Computed values

O_i in a-In-Ga-Zn-O (In:Ga:Zn = 10:1:1) (at a site where it rests at charge 0 as a peroxide ion, with O bonded to In at 2.17 Å, In at 2.21 Å, and O bonded to In at 2.16 Å, In at 2.24 Å) was studied in DD-PBE0 (remark: a learned potential made the glass; not checked against measurements, and a related check on crystals missed; a single hole may be bound too weakly; one site in one model; includes a lasting rearrangement of the glass), where its transition level below conduction band (0/-1) equals -0.04 eV and its transition level above valence band (0/-1) equals 2.75 eV.